DFT results

| crystal | space group | case | theory | result |
|---|---|---|---|---|
| tantalum ruthenium carbide Ta₄Ru₂C | #227 | - | r²SCAN | bulk modulus K 268 GPa |
| As₂I₁₂Mg₃ | #177 | - | HSE | calculated band-gap energy 3.63 eV |
| titanium selenide TiSe₅ | #63 | - | r2SCAN+D4, with independent particles | Im(ñ) of the film at 193 nm 1.38; film RI at 193 nm 1.15 |
| IrPTe | #61 | temperature: 300 | Boltzmann equation in PET-MAD, on a structure that the potential relaxed and DFT didn't | MLIP-BTE ⟨κ_lat⟩ at 300 K 27.39 W m-1 K-1; κ_L along the highest-κ_L direction (BTE, MLIP, 300 K) 31.93 W m-1 K-1; Boltzmann-transport lattice thermal conductivity κ_l along the poorest-conducting direction at 300 K from a machine-learned force field 19.92 W m-1 K-1; ratio of maximum to minimum directional lattice thermal conductivity at 300 K from the Boltzmann transport equation with a machine learning interatomic potential 1.60; isotropic average of κ_l at 300 K in the absence of isotopic disorder (MLFF-based Boltzmann transport calculation) 29.40 W m-1 K-1; MLIP-predicted mean relative line width of the phonon modes at 300 K from the Peierls-Boltzmann equation 0.20 % |
| Zr2Nb7Pb | R-3m | - | r2SCAN with the coupling to phonons | r2SCAN Sommerfeld coefficient 56.21 mJ/(mol K²) |
| B₆LiSiZn | #64 | - | r²SCAN | crystallographic density D_x 2.72 g/cm3; energy relative to competing phases 139 meV/atom; cohesive energy per atom 5.05 eV per atom |
| Nb₈NiPTe₈ | #12 | - | r2SCAN+rVV10 | ħω_p (max) 1.85 eV; ω_p,max/ω_p,mid 1.2 |
| intermetallic Pr₂Co₂Al | #15 | - | r²SCAN | modulus of rigidity 24 GPa; modulus of elasticity in tension 65 GPa |
| GeN₂Zn | #122 | temperature: 300 | r²SCAN | lattice thermal conductivity along the c axis at 300 K (BTE, r2SCAN) 69.29 W m-1 K-1 |
| strontium scandium oxide SrSc₂O₄ | #63 | - | HSE | BTE-calculated κ_latt in the direction of easiest heat flow at 300 K (DFT-HSE06) 10.72 W m-1 K-1 |
| pyrite-type CuSe₂ | - | - | r²SCAN | crystallographic density D_x 6.38 g/cm3; energy relative to competing phases 9 meV/atom; cohesive energy per atom 3.11 eV per atom; N(E_F) 0.57 per eV per atom |
| Nb₂SbTe₆Zr | #139 | - | r2SCAN+rVV10 | net magnetic moment μ 0.00 μB/atom |